Computed values

| formula | symmetry | system | functional | remark | result |
|---|---|---|---|---|---|
| diamond cubic Si | Fd-3m | Au on Si's site next to interstitial vanadium (V, which isn't a vacancy), charge -1, spin 3/2, about C3v symmetry, nucleus: Si with 3 Si at 2.34 to 2.35 Å, 1 Au at 2.46 Å and 1 V at 2.72 Å, 2.72 Å from the atom with the most spin, mean of 3 alike | DD-PBE0 on HSE06 geometries | sensitive to the k-mesh | spin density integrated over the atom's Voronoi cell 0.009 electrons |
| O vacancy near the interface of monoclinic HfO2(001) on amorphous SiO2 | - | 2.2 Å into the amorphous SiO2 from interface 1, total charge 0, reaction: among the atoms of Si-Si + NH3, a step that breaks Si-Si and N-H and forms Hf-O, Hf-N, Hf-O, Si-O and Si-H | r²SCAN+rVV10 + transition-state theory with a kT/h prefactor | one path at one site in one model; a more direct path may be much lower; not checked against measurements | lg(k_f/s⁻¹), ZPE-corrected, at 125 °C 5.5; lg(k_f/s⁻¹), ZPE-corrected, at 400 °C 8.7; zero-point-corrected log10 of the reverse reaction rate in s⁻¹ at 125 °C -24.9; zero-point-corrected log10 of the reverse reaction rate in s⁻¹ at 400 °C -9.2 |
| pre-reactive complex for the oxidative addition reaction IrCl(CO)2 + CH3CH2I → Ir(C2H5)ClI(CO)2 in the gas phase | - | total electron spin 0 | ωB97X-D3(BJ) | - | C–I separation for the bond that undergoes scission in the reaction 2.13 Å; MBO of the C–I bond that breaks in the reaction 0.99; Ir-C internuclear distance for the bond formed in going from reactants to products 3.80 Å; bond order (Mayer) of the Ir–C bond formed on going from reactants to products 0.00; Ir-I internuclear distance for the bond formed in going from reactants to products 2.66 Å; bond order (Mayer) of the Ir–I bond formed on going from reactants to products 0.49 |
| GaN(10-10), with one NH2 on each top Ga and one H on each top N | - | band of the antisymmetric deformation of CH3 bonded to Si (6 modes per cell) at the reacting site after the step N-H* + SiMe3(NMe2) → N-SiMe3* + HNMe2, 1.0 nm² cell | r²SCAN+rVV10 | the product may have lower forms | position of the band's lowest-lying mode in the harmonic approximation 1425 1/cm; upper end of the band's harmonic frequency range 1454 1/cm; harmonic IR band position for out-of-plane polarization 1451 1/cm; ν̃_harm for in-plane polarised light 1441 1/cm |
| pseudomorphic Si0.5Ge0.5 on Si(001) | - | Ge atom (bonded to 1 Si at 2.42 Å and 2 Ge at 2.48 to 2.53 Å; 2.0 Å from the defect's centre; 1.8 Å into the Si0.5Ge0.5 from the interface) at a Si vacancy (charge -2; 0.7 Å into the Si0.5Ge0.5 from the interface) in a stack | r²SCAN ΔSCF on HSE06 geometries | atoms' shifts narrowly missed their lab check; one small model of the interface; not converged with the cell's size | Ge 2p binding energy shift with respect to the same atom without the defect -1.03 eV |
| elementary step RuH2(PF3)4* → RuH(PF3)4* + H* on CO-covered Ru(0001) with 5.7 preadsorbed CO per nm² | - | cell cross-section 1.59 nm^2 | RPBE//rev-vdW-DF2 | it may split as it lands; the reactant is unbound in this method, so this means little | activation energy (E_a) relative to the adsorbed reactant state 0.16 eV |
| palladium incorporated at one Al lattice site 1.1 Å beneath the Al3Ta(110) surface (Al-terminated) | - | - | RPBE on rescaled rev-vdW-DF2 geometries | the same calculation in rev-vdW-DF2 missed its lab check on pure metals | substitutional energy of Pd at the Al site (μ_Pd and μ_Al from the pure solids) -0.17 eV; energy of the impurity at this site relative to the same kind of site 4.0 Å deep (negative means more stable here) -0.51 eV |
| wurtzite ZnO | - | Ir substitutional on Zn (IrZn), charge 0, spin 3/2, about C3v symmetry, nucleus: Zn with 4 O at 1.97 Å, 3.31 Å from the atom with the most spin, mean of 3 alike | DD-PBE0 on HSE06 geometries | - | zinc-67 nuclear quadrupole coupling constant (NQCC) 3.78 MHz; spin density integrated over the atom's Voronoi cell 0.004 electrons |
| wurtzite-type AlN with iron substituted on 8.33% of the cation sites | - | σ = 0, Al44Fe4N48 SQS (one configuration), homogeneous P reversal, wurtzite → h-BN-like → inverted wurtzite | HSE06 on r²SCAN+rVV10 geometries | not checked against measurements; an electronic state is unsure | ferroelectric switching barrier 213.5 meV per formula unit |
| amorphous Ga-Zn oxide (Ga:Zn = 1:2) | - | Zn atom (bonded to 4 O at 1.93 to 2.00 Å), defect-free, quenched sample 5 | LAK on r²SCAN geometries | such values missed their lab check; a learned potential made the glass | ⁶⁷Zn quadrupolar coupling constant C_Q -11.1 MHz |
| gaseous SiF(OH)3 | - | name: fluorotrihydroxysilane | binary-encounter-Bethe (BEB) theory on G0W0 levels//ωB97X-D3(BJ) | not checked against measurements | k_iz (Maxwellian, T_e = 2 eV) 5.2e-17 m³/s; k_iz (Maxwellian, T_e = 3 eV) 7e-16 m³/s; k_iz (Maxwellian, T_e = 5 eV) 6.7e-15 m³/s; k_iz (Maxwellian, T_e = 10 eV) 4.6e-14 m³/s |
| Cl diffusion along the coincidence interface of Cu(111) with N-terminated WC-type TaN(0001) | - | matched at 4:3 surface cells, rotated by 30°, TaN strained by -0.6% and -0.6% | r2SCAN meta-GGA | this method missed its lab check; an idealized interface | E_seg relative to the most stable bulk Cu site (negative = bound) -0.40 eV |
| the aqueous cleavage of the Si-Br bond of Si(SiH3)3-Br (a cluster model of silicon after a halogen's etch) by NH3 | - | 3 further explicit waters, etchant at 1 mol/L, associative path | ωB97M-V/SMD//B3LYP-D4 | this method missed its lab check; no saddle was found, so a constrained structure stands in for it | electronic energy of TS2 (Si-Br bond cleavage) relative to the separated reactants -47.1 kJ/mol |
| short-circuited Ru(0001)/wurtzite Al0.86B0.14N(0001)/Ru(0001) capacitor | - | monodomain ordered-alloy slab of 8 cation planes, minority cations forming zigzag chains, hcp Ru strained to be commensurate with the slab | r²SCAN+rVV10 | not checked against measurements; an interface reacted | out-of-plane polarization at the film center normalized to the bulk value 102 % |
| NiSi2 | Fm-3m | cubic fluorite, shear plane (001), shear direction [100], all other σ_ij = 0 | r2SCAN meta-GGA | - | true shear stress at a shear strain of 1.4% 1.40 GPa; true shear stress at a shear strain of 3.5% 3.18 GPa; true shear stress at a shear strain of 7% 5.36 GPa; true shear stress at a shear strain of 10.5% 7.55 GPa; true shear stress at a shear strain of 14% 9.48 GPa; true shear stress at a shear strain of 17.5% 10.8 GPa |
| Mo | Im-3m | randomly distributed Ge_Mo substitutional defects, 3.0 defects per 100 lattice sites | LDA on PBEsol geometries | - | Fermi-level DOS per atom 0.57 states/(eV atom) |
| Cl on O's site in amorphous In-Zn oxide (In:Zn = 1:2) | - | at an O site originally bonded to Zn at 1.96 Å, Zn at 2.03 Å, In at 2.06 Å, In at 2.46 Å | HSE06 hybrid DFT | a learned potential made the glass; not checked against measurements; one site in one model; one of its charges may have a lower form; the ion has left its site, so it's more like an interstitial near a neutral vacancy; includes a lasting rearrangement of the glass | E_CBM - E(+1/-1) -0.57 eV |
| diamond (C) | - | Te substitutional (TeC), q = +1, spin S = 1/2 | GGA-PBEsol | from a small supercell, whose images affect the defect strongly | minimum principal value of the onsite force-constant tensor Φ_ii of the tellurium atom 44.2 eV/Å²; intermediate principal value of the onsite force-constant tensor Φ_ii of the tellurium atom 54.9 eV/Å²; on-site IFC of Te (stiffest axis) 56.3 eV/Å² |
| Ge(110):Cl | - | reaction PH3(g) + Cl* → PH2* + HCl(g) (exchange with a surface group; the two bonds swap partners) at a surface Ge atom, periodic surface cell, 1.36 nm² | rev-vdW-DF2//r²SCAN+rVV10 | not checked against measurements; includes the strain of a crowded layer | surface reaction barrier from the adsorbed reactant, E_act 2.01 eV; relative energy of the transition state (zero = separated reactants) 1.74 eV; barrier for the back reaction of the adsorbed products 1.98 eV; overall reaction barrier, maximum energy rise from any state to a subsequent state, including product desorption 2.01 eV |
| AlOF in the amorphous phase | - | ligand transfer F* + Zn(CH3)2 → CH3* + ZnF(CH3), which hands CH3 to a top Al atom (originally bonded to 4 F and 2 O), 1.39 nm^2 surface supercell | ωB97M-V//r²SCAN+rVV10 | r2SCAN+rVV10 missed its lab check on barriers; a higher saddle may lie on the way; a lower path may exist; a more strongly bound state lies off this path; one site of one small amorphous model; the barrier may be largely the molecule's release from another site; the starting site has a lower form | overall activation energy with desorption included, taken as the largest climb from any state to a later one 1.85 eV |
| vapor-phase ligand metathesis of RuHCl(CO)3 with AlH3 giving RuH2(CO)3 and AlH2Cl | - | - | ωB97X-D3(BJ) | - | Ru–Cl interatomic distance for the bond that reacts in the first reactant 2.33 Å; Mayer bond order of the first reactant's reacting ruthenium–chlorine bond 0.82; Hirshfeld atomic charge on ruthenium in reactant 1 0.27 e; Al–H interatomic distance for the bond undergoing reaction in the second reactant 1.59 Å; Mayer bond index for the Al-H bond that reacts in the second reactant 0.95; Hirshfeld charge on Al in the second reactant 0.49 e |
| reaction Ir(cod)(Cp)* → Ir(cyclo[CCHCHCHCH])(cod)* + H* on Ir(211) precovered with 5.5 H per nm² | - | 1.82 nm² cell, cod: 1,5-cyclooctadiene | harmonic transition-state theory on RPBE//rev-vdW-DF2 | an adsorbate's ring lies on the surface, and has nearly left its metal; the barrier may be far too high, as the path may not begin at the reactant's lowest pose; may be too fast, as any rise to the separated fragments isn't counted; the reactant is unbound in this method, so this means little | decadic logarithm of the forward rate coefficient in s⁻¹ at 200 °C 8.8; decadic logarithm of the forward rate coefficient in s⁻¹ at 300 °C 9.5; decadic logarithm of the forward rate coefficient in s⁻¹ at 400 °C 10.0 |
| sphalerite (ZnS) | - | sulfur divacancy (VS–VS), charge state 0 | r2SCAN meta-GGA | - | Q_Zn (Bader, single atom at r = 3.5 Å from the defect centre) 0.88 e; Q_S (Bader, single atom at r = 3.6 Å from the defect centre) -0.93 e; Q_S (Bader, single atom at r = 3.7 Å from the defect centre) -0.93 e; Q_Zn (Bader, single atom at r = 3.7 Å from the defect centre) 0.67 e; average Bader charge of 2 Zn atoms 4.2 Å from the defect center 0.93 e; average Bader charge of 2 S atoms 4.3 Å from the defect center -0.94 e |
| antipolar orthorhombic (Pbca) Hf0.5Zr0.5O2 with Ba on 3.12% of the cation sites and compensating vacancies on 1.56% of the O sites | - | clamped to the polar phase's (001) plane at +3% biaxial strain, in its own lowest orientation, one quasi-random Zr16Hf15BaO63 cell | r2SCAN meta-GGA | not checked against measurements | shortest axis of the pseudocubic unit cell 4.925 Å; intermediate-length cell edge in the pseudocubic setting 5.206 Å; longest pseudocubic lattice parameter 5.447 Å |
| ZrHfO4 | Pc | Ta-Al pair (TaHf–AlZr), polar orthorhombic phase, Hf and Zr in alternate (001) planes, charge -1, spin 1/2, about C1 symmetry, nucleus: Ta with 7 O at 2.01 to 2.29 Å, part of the defect and with the most spin | DD-PBE0 on HSE06 geometries | - | spin density integrated over the atom's Voronoi cell 0.670 electrons |
| ZnTe (F-43m) with Sb on 6.25% of the Te sites (1.1×10²¹ cm⁻³) | - | periodic array of neutral dopants, at the undoped r2SCAN+rVV10 lattice, no spin-orbit coupling | r2SCAN meta-GGA | not checked against measurements | host-core-aligned shift of the valence band maximum (VBM) with doping 0.237 eV; unfolded spectral weight of the valence band maximum 87 %; Sb-projected weight of the valence-band edge 15 %; E_C(doped) − E_C(undoped) with the host cores aligned 0.125 eV; spectral weight retained by the conduction band edge 98 %; Sb contribution to the conduction band minimum 2.7 % |
| Si0.5Ge0.5(100)-(2×1), with one H on each dimer atom | - | band of the symmetric C-H stretch of CH3 bonded to C (3 modes per cell) at the reacting site after the step Si-H* + Hf(NEtMe)4 → Si-Hf(NEtMe)3* + HNEtMe, 1.2 nm² cell | rev-vdW-DF2 | one random arrangement of the alloy; the product may have lower forms | average length of the bonds undergoing the stretching vibration 1.102 Å |
| 4H-SiC | P6_3mc | F-Cl pair (F_i–Cl_C), at the h site of C, total magnetic moment 0 μ_B for q = 0 and 1 μ_B for q = -1, metastable configuration for q = 0 | r2SCAN meta-GGA | a lower electronic state was found; such values missed their lab check | Franck–Condon shift d_FC in charge state 0, from the geometry of charge state -1 0.48 eV; mean number of phonons emitted (Huang–Rhys factor) on relaxing in charge state 0 from the charge -1 geometry 9.7; effective phonon energy at charge 0, 0/-1 configuration coordinate 44 meV; Franck–Condon shift d_FC in charge state -1, from the geometry of charge state 0 0.41 eV; mean number of phonons emitted (Huang–Rhys factor) on relaxing in charge state -1 from the charge 0 geometry 8.4; effective phonon energy at charge -1, 0/-1 configuration coordinate 42 meV |
| O interstitial near the amorphous HfO2/amorphous InGaZn4O7 interface | - | depth of 0.1 Å in amorphous HfO2 from interface 2, 1 O neighbor(s) in charge state +2, 2 Hf and 1 In neighbor(s) in charge state -2 | HSE06 hybrid DFT | one site in one model; this method missed its lab check | +1/0 trap level above the valence band edge of amorphous InGaZn4O7 1.72 eV; depth of the (+1/0) defect level below the conduction band edge of amorphous InGaZn4O7 0.75 eV; +1/0 trap level above the valence band edge of amorphous HfO2 1.73 eV; depth of the (+1/0) defect level below the conduction band edge of amorphous HfO2 3.82 eV |
| HfF4 (100) with one HfF4 unit added | - | reaction Hf* + 4 F* + 4 HCOOH(g) → Hf(HCOO)4(g) + 4 HF(g) at the added Hf atom (originally bonded to 6 F), 1.52 nm^2 surface supercell | HSE06-D3(BJ)//r²SCAN+rVV10 | r2SCAN+rVV10 missed its lab check on which materials etch | overall ΔE per removed atom 2.43 eV |
| amorphous Ga-Zn oxide (Ga:Zn = 1:1) | - | O atom (bonded to 1 Ga and 2 Zn; 2.74 Å from the defect) at an O vacancy holding one H (charge +1; as H on metal; the missing O was bonded to 2 Ga and 1 Zn; nearest metals Ga at 1.6 Å, Ga at 2.0 Å, Zn at 2.5 Å, Zn at 3.1 Å and Zn at 3.3 Å) | r2SCAN meta-GGA | not checked against measurements; a learned potential made the glass; without the cell's charged background, about 0.2 eV higher per unit of positive charge; with the core hole its sign may differ | initial-state O 1s core-level binding energy shift relative to the O average in the defect-free film -0.18 eV; initial-state contribution to the O 1s binding energy shift, referenced to the same atom with no defect present 0.38 eV |
| adsorbate-free hexagonal La2O3(0001) | - | F atom (bonded to 3 La of the surface; F-surface La 2.36 to 2.98 Å) of reacted XeF2 (split into Xe (on La) and 2 × F (on La)), θ = 0.83 nm⁻² | HSE06 ΔSCF on r²SCAN+rVV10 geometries | its lab check passed, but had no case like this; other products may be lower; a little less sure, as it converged slowly | F 1s core ionization energy (relative to the vacuum level of the surface with no adsorbate, calibrated using one experimental peak) 688.14 eV |